DFT results

We ran r2SCAN+rVV10 on an F atom (bonded to Xe) of intact adsorbed XeF2 on HfO2(-111) (monoclinic, hydroxylated, 2.3 terminal OH nm⁻² + 2.3 bridging OH nm⁻²) (adsorbed at an areal density of 0.76/nm²) (remark: at best metastable, as a reacted form is lower) and found that its d(F–Xe) is 1.97 Å and its z coordinate relative to the highest non-hydrogen atom of the slab without adsorbate is 2.7 Å.